Computed values

PBEsol+D3(BJ) gives TeP<sub>2</sub>O<sub>6</sub>F<sub>2</sub> [P-3] a conduction-band effective mass of 1.23 m₀.
rVV10 gives Al3GaTe10 [P1] (remark: doubtful: it relaxed to a cell whose proportions differ from the given one's by over 8%) a conduction-band effective mass of 0.49 m₀.